DFT results

We ran DFT-PBEsol on the NbPtAu (001) surface (#63) (thickness t = 11.6 Å) and found that its work function is 4.91 eV. We ran vdW-DF-cx on a (100) film of Zr₂ZnIn (~11 Å slab cut parallel to {110} of the tetragonal parent structure, with Sn occupying the outermost In sites) and found that its work function is 3.47 eV. We ran DFT-HSE06 on the TaVB₄ (112̄0) surface (#191) (thickness t = 6.1 Å) and found that its work function is 5.07 eV. When the CaNiCN (100) surface (#129) (thickness t = 6.8 Å) is calculated with DFT-PBEsol, the work function is 3.00 eV. We ran r2SCAN+rVV10 on the (10-10) surface of Hf3PdNi2Al3 (P-62m) (18.0 Å film) and found that its work function is 4.07 eV. When the Mn₂FeB₂ (101) surface (#127) (thickness t = 5.1 Å) is calculated with DFT-PBEsol, the work function is 4.32 eV. When the Fe₂PtPdNi₂ (110) surface (#123) (thickness t = 7.4 Å) is calculated with HISS, the work function is 4.49 eV. When the (110) surface of Ti3RhZn2 (P4mm) (8.8 Å film) is calculated with r2SCAN+D3(BJ), the work function is 4.55 eV. We ran DFT (LDA) on the (100) surface of ZrAu2Al2 (P4/nmm) (4.1 Å film) and found that its work function is 4.21 eV. When the WRhPtNi (100) surface (#119) (thickness t = 7.6 Å) is calculated with DFT-r2SCAN, the work function is 5.06 eV. We ran SG4 on the (110) surface of AuGa (Pnma) (7.8 Å film) and found that its work function is 4.25 eV. We ran HSE12 on the La₂PtAl (112̄0) surface (#160) (thickness t = 11.3 Å) and found that its work function is 3.25 eV.